Relaxed structures from a DFT study of W on Ti's site in TiO2 (P42/mnm)

They can include metastable forms, forms that only their symmetry keeps from distorting, and reference structures, such as a clean host or a free molecule. Many lattices were held, and may come from another functional. Learned potentials proposed many of the starting structures, and made any amorphous part.

A supercell with the defect (96 O, 47 Ti and 1 W atoms, net moment 2 μB), relaxed in HSE06:
144
Lattice="0 9.1924 8.8595 9.1924 0 -8.8595 0 9.1924 -8.8595" pbc="T T T"
O 7.794 7.794 -14.742
O 8.303 5.492 -13.285
Ti 6.932 6.925 -13.288
O 5.492 8.304 -13.285
O 8.301 10.093 -13.273
Ti 6.915 11.506 -13.281
Ti 9.176 4.584 -11.807
O 7.792 7.791 -11.808
Ti 4.629 9.192 -11.807
O 5.995 10.599 -11.808
O 7.782 12.389 -11.814
O 8.297 5.483 -10.338
Ti 6.911 6.905 -10.302
O 5.486 8.299 -10.339
O 3.693 10.088 -10.332
O 8.3 10.094 -10.338
Ti 6.904 11.491 -10.332
O 5.492 12.902 -10.332
O 8.312 14.681 -10.335
O 7.788 3.185 -8.863
Ti 9.152 4.542 -8.851
O 5.994 5.994 -8.868
O 3.186 7.789 -8.863
O 7.79 7.791 -8.879
Ti 4.588 9.216 -8.852
Ti 9.178 9.172 -8.852
O 5.997 10.598 -8.864
O 3.176 12.369 -8.857
O 7.783 12.389 -8.859
Ti 4.634 13.822 -8.859
Ti 9.183 13.816 -8.857
Ti 4.6 4.597 -8.844
O 1.354 10.548 -8.848
O 5.976 15.169 -8.78
O 7.858 17.05 -8.784
Ti 6.838 2.291 -7.377
O 5.482 3.698 -7.391
O 3.7 5.485 -7.391
O 8.295 5.48 -7.387
Ti 2.331 6.877 -7.369
O 5.482 8.298 -7.387
O 3.698 10.091 -7.386
O 8.299 10.087 -7.393
Ti 6.886 11.516 -7.383
O 5.482 12.881 -7.374
O 8.306 14.692 -7.385
Ti 6.877 16.094 -7.39
O 8.287 0.918 -7.344
Ti 6.846 6.85 -7.331
O 0.919 8.289 -7.345
Ti 2.36 11.559 -7.324
O 5.995 1.406 -5.904
O 3.189 3.19 -5.913
O 7.779 3.198 -5.9
Ti 4.544 4.546 -5.873
Ti 9.174 4.592 -5.897
O 1.406 5.997 -5.905
O 5.993 5.993 -5.929
O 3.198 7.779 -5.901
O 7.79 7.79 -5.932
Ti 9.148 9.145 -5.941
Ti 0.021 9.214 -5.881
Ti 4.625 9.199 -5.897
O 1.406 10.598 -5.906
O 6.002 10.593 -5.909
O 3.194 12.386 -5.904
O 7.781 12.391 -5.913
Ti 4.637 13.823 -5.887
O 6.002 15.195 -5.899
O 8.308 10.104 -4.456
O 5.477 3.69 -4.436
O 3.689 5.477 -4.436
O 8.303 5.489 -4.434
Ti 2.309 6.919 -4.415
Ti 6.905 6.89 -4.376
O 0.901 8.301 -4.413
O 5.489 8.304 -4.433
O 3.698 10.086 -4.432
Ti 2.291 11.468 -4.389
Ti 6.93 11.489 -4.436
O 0.893 12.891 -4.431
O 5.49 12.899 -4.433
O 3.707 14.682 -4.432
O 3.189 3.188 -2.954
O 5.97 5.972 -3.019
O 3.198 7.783 -2.956
O 7.828 7.828 -3.037
Ti 9.188 9.19 -2.985
O 1.403 10.595 -2.953
O 5.998 10.601 -2.962
O 3.189 12.381 -2.955
O 7.785 12.386 -2.959
Ti 4.638 13.836 -2.973
O 1.407 15.19 -2.962
O 5.997 15.188 -2.953
O 3.193 16.977 -2.958
Ti 4.628 4.632 -2.946
O 1.408 5.995 -2.949
Ti 0.001 9.198 -2.935
Ti 4.59 9.185 -2.946
Ti 0.038 13.798 -2.945
Ti 2.368 2.365 -1.532
O 0.893 3.691 -1.474
O 3.706 5.489 -1.473
Ti 2.26 6.862 -1.466
Ti 6.9 6.905 -1.483
O 0.898 8.297 -1.478
O 5.486 8.311 -1.477
O 3.7 10.089 -1.478
O 8.279 10.091 -1.506
Ti 2.326 11.521 -1.47
Ti 6.823 11.495 -1.48
O 0.899 12.894 -1.478
O 5.485 12.892 -1.477
O 3.702 14.681 -1.477
Ti 2.34 16.057 -1.467
O 0.901 17.474 -1.506
W 0.034 0.035 -0.001
O 1.406 5.998 -0.004
O 3.196 7.783 0
Ti 4.547 9.146 0.001
O 1.407 10.599 -0.003
O 6.004 10.597 0
O 3.194 12.388 -0.002
O 1.404 15.196 -0.001
O 0.896 3.695 1.474
O 3.686 5.479 1.485
Ti 2.294 6.841 1.491
O 0.891 8.297 1.466
O 5.497 8.304 1.475
O 3.699 10.084 1.477
Ti 2.26 11.473 1.458
O 0.894 12.894 1.477
O 3.199 7.781 2.947
O 1.403 10.596 2.943
O 1.401 6 2.951
Ti 4.581 9.201 2.957
Ti 0.028 13.808 2.957
Ti 2.298 6.932 4.436
O 0.912 8.308 4.403
O 3.696 10.083 4.424
Ti 2.255 11.441 4.408
O 0.891 12.89 4.425
O 1.41 10.602 5.902
